First-principles data

r2SCAN+rVV10 with HSE06 band edges gives cubic SrTe(100) on tetragonal Ga₂AsP(100) [zincblende (110)] a valence band lineup (SrTe measured from Ga₂AsP) of -0.192 eV and a conduction band lineup (SrTe measured from Ga₂AsP) of 0.246 eV. r2SCAN+rVV10 predicts that a cubic Pd(100)/rhombohedral LaCuO₂(011̄2) stack has a minimum atom–atom distance between film and substrate of 2.16 Å and an interface dipole potential of 1.58 eV.